First-principles data

Crystal	Symmetry	Case	Functional	Remark	Result	experimental value
VPb2YO6	Amm2	-	vdW-DF	-	CBM effective mass 1.27 mₑ	-
Sn4S7Se	Cm	2D sheet, 1 layer	PBE+D3	-	directionally averaged hole effective mass (harmonic mean) 0.444 mₑ	-
Ga6P5As	C2	-	GGA-PBE	-	directionally averaged hole effective mass (harmonic mean) 0.176 mₑ; VRH shear modulus G 49.48 GPa; E_VRH 121.3 GPa	-
demicheleite-(Cl) (BiSCl)	-	neutral sulfur self-interstitial, 24-atom cell, from the pure elements	PBE+D3(BJ)	-	E_form 1.44 eV	-
TaMoN2	P-3m1	(10-10) surface, 10.0 Å film	vdW-DF	-	work function φ 4.05 eV	-
(11-20) GaInSb2 surface	P3m1	4.4 Å film	MACE-MPA-0 (machine-learned potential)	-	surface formation energy 0.33 J/m2	-
Mo2SSe2Te	P3m1	neutral selenium vacancy (site 1 of 2), under +1.6% of biaxial strain in the (0001) plane, 24-atom cell, from the pure elements	PBE+D3(BJ)	-	E_form 3.30 eV	-
Ga2PAs	P3m1	neutral Ga vacancy (next to 1 As and 3 P), 36-atom cell	RPBE	-	calculated largest Eg near the Fermi energy 0.917 eV; calculated HOMO-LUMO gap 0.000 eV	undoped GaP0.5As0.5 (alloy, F-43m): band gap 2.05 eV
Cs2SiSe3	C2/m	-	GGA-PBEsol	-	bulk elastic modulus 14 GPa	-
Ba2ZrTiO6	Fm-3m	neutral O vacancy, 40-atom cell	GGA-PBEsol	doubtful: the moment doesn't fit the electron count, so bands are partly filled on this k-mesh	net spin magnetization integrated over the cell 1.265 Bohr magnetons; largest single-site spin moment (m_max) 0.143 Bohr magnetons	-
Mg2AlIn	P2/m	Si substituting for Al, 1 in 8	LDA	doubtful: it includes the strain energy of another functional's geometry	ΔE_sub 0.25 eV	-
(010) AlGaAs2 surface	Pmc2_1	6.9 Å film	PBEsol+D3(BJ)	-	calculated minimum direct energy gap 1.346 eV	-
As	Cmce	2D sheet, 3 layers	LDA	-	ionization potential 4.58 eV	-
Al2NiCo	P2_1	-	LDA	-	N(E) within ~0.2 eV of EF 0.760 states/eV per atom	-
PtZr3SeS7	-	2D sheet	GGA-PBE	-	electron affinity 5.48 eV	-
ZnMgSe2	P6_3mc	-	AM05	-	directionally averaged hole effective mass (harmonic mean) 0.351 mₑ; VRH shear modulus G 19.04 GPa; E_VRH 50.74 GPa; c11 76.77 GPa; c12 39.09 GPa	-